DFT results

Formula & Symmetry & System & Functional & Result \\
\hline
Ga6O3N4 & Cm & temperature: 300 & Boltzmann equation in PET-MAD, on a structure that the potential relaxed and DFT didn't & κ_C/(κ_P + κ_C) at 300 K (phonon BTE, ML potential) 1.03 %; relative contribution of four-phonon processes to the scattering of heat-carrying modes at 300 K, from the Boltzmann transport equation with a machine-learned potential 24.0 %; phonon mean free path at 50% cumulative lattice thermal conductivity at 300 K (BTE, machine-learning potential) 57.9 nm; lattice thermal conductivity κ_a at 300 K (Boltzmann transport, ML potential) 29.41 W m⁻¹ K⁻¹; MLIP-based phonon thermal conductivity in the b direction at 300 K from Boltzmann transport theory 7.75 W m⁻¹ K⁻¹; phonon thermal conductivity along the c axis at 300 K from the BTE with an ML potential 20.21 W m⁻¹ K⁻¹ \\
MnMo2O4 & Fd-3m & - & r2SCAN+U & K_0 156 GPa \\
Li2Cd3GeTe3SeS2 & P1 & - & r2SCAN+rVV10 & theoretical energy gap 1.32 eV \\
MgPt & P4/mmm & spin-orbit: if heavy & Ziman's formula (on r2SCAN's electron-phonon coupling, with PBEsol's spin-orbit correction) & r2SCAN phonon-limited temperature coefficient of resistivity α at 300 K with any correction for spin-orbit coupling 0.356 % per K \\